Computed values

1. tetragonal Cs$_{2}$IBr$_{3}$F$_{2}$ (I4mm): PBEsol+D3(BJ) (remark: doubtful: it includes the strain energy of another functional's geometry) CsI$_{2}$F–CsBr$_{2}$F mixing energy (P4/mmm endmembers as reference) -17.31 meV/atom